Simulation summary

compound	symmetry	case	method	remark	result
ordered GaAs₀.₂₅Sb₀.₇₅	Pmm2	cell parameters taken from In₄AsSb₃	DFT (r2SCAN)	-	mean distance to the nearest neighbour 2.738 Å; mean distance from the Ga site to its 4 nearest neighbours 2.793 Å
SrNi₂As₂	I4/mmm	ε_biax = +3% in the (100) plane, all other strains zero	DFT (PBEsol)	-	mean distance to the nearest neighbour 2.539 Å; shortest distance from Sr to its first shell of neighbours 3.306 Å; longest distance from Sr to its first shell of neighbours 4.234 Å
Ca₂Al₂Se₅	P3̄m1	ε_biax = +1.5% in the (0001) plane, all other strains zero	HSE06+D3	-	mean distance to the nearest neighbour 2.539 Å; shortest distance from Ca to its first shell of neighbours 2.864 Å; longest distance from Ca to its first shell of neighbours 2.931 Å
Al₄SiGe₃P₄	Cm	ε_biax = +2% in the (001) plane, all other strains zero	DFT (r2SCAN)	-	mean distance to the nearest neighbour 2.406 Å; shortest distance from Al to its first shell of neighbours 2.400 Å; longest distance from Al to its first shell of neighbours 2.548 Å
Sr2PCl	R-3m	on the lattice of Ba2PCl	DFT (PBEsol)	-	mean distance to the nearest neighbour 3.157 Å; mean distance from the Sr site to its 6 nearest neighbours 3.247 Å
hexagonal Ga2S3	P61	+2% biaxial strain in the (11-20) plane, other dimensions held	DFT (PBEsol)	doubtful	mean distance to the nearest neighbour 2.257 Å; shortest distance from Ga to its first shell of neighbours 2.208 Å
MgGeZn₂O₄	Pmm2	cell parameters taken from MgSnZn₂O₄	rVV10	-	mean distance to the nearest neighbour 2.023 Å; mean distance from the Ge site to its 4 nearest neighbours 2.130 Å
Pt5SiAs	P4/mmm	on the lattice of Ni5SiAs	DFT (PBEsol)	-	mean distance to the nearest neighbour 2.337 Å; mean distance from the Pt site to its first shell of neighbours 2.473 Å
Co4Cu5	I4/mmm	on the lattice of Co4Pt5	DFT (PBEsol)	-	mean distance to the nearest neighbour 2.597 Å; mean distance from the Cu site to its 12 nearest neighbours 2.661 Å
PbSe₂	Pa3̄	cell parameters taken from PbS₂	DFT (PBEsol)	-	mean distance to the nearest neighbour 2.539 Å; mean distance from the Se site to its first shell of neighbours 2.352 Å
Ag₂Cu₃Al₃	R32	cell parameters taken from Ag₂Zn₃Al₃	DFT (r2SCAN)	-	mean distance to the nearest neighbour 2.602 Å; mean distance from the Cu site to its 14 nearest neighbours 2.982 Å
KBeAs	P6̄m2	cell parameters taken from KBeP	DFT (r2SCAN)	-	mean distance to the nearest neighbour 2.559 Å; mean distance from the As site to its 3 nearest neighbours 2.156 Å
Ge₃P₄	P4̄3m	cell parameters taken from Si₃P₄	DFT (r2SCAN)	-	mean distance to the nearest neighbour 2.312 Å; mean distance from the Ge site to its 4 nearest neighbours 2.312 Å
Cu2O	Pn-3m	+4.5% shear strain between [110] and [001]	hybrid DFT (HSE06)	-	mean distance to the nearest neighbour 1.853 Å; shortest distance from Cu to its first shell of neighbours 1.850 Å; longest distance from Cu to its first shell of neighbours 1.859 Å
SrCa₂Se₃	P3̄m1	cell parameters taken from SrCa₂S₃	DFT (r2SCAN)	-	mean distance to the nearest neighbour 2.892 Å; mean distance from the Se site to its 6 nearest neighbours 2.911 Å
HfNbMo₂	Pm	cell parameters taken from TiNbMo₂	DFT (r2SCAN)	-	mean distance to the nearest neighbour 2.691 Å; mean distance from the Hf site to its 14 nearest neighbours 2.955 Å